We ran HSEsol on the (010) face of BaAuSbTe₃ (P2₁/m, No. 11) (t_film = 11.1 Å) and found that its calculated smallest direct gap is 1.274 eV.

When barium nickel silicide (BaNi₂Si) (R3̄m, No. 166) is calculated with HSE06 (remark: doubtful: it includes the strain energy of another functional's geometry), the energy of formation is -0.4 eV/atom.